DFT results

Calculations on rhombohedral calcium orthovanadate (R-3m) with r2SCAN yield a calculated band gap Eg of 3.87 eV. As measured, Ca3V2O8 (R3c) has an optical gap of 3.5 eV (fundamental absorption boundary, optical absorption).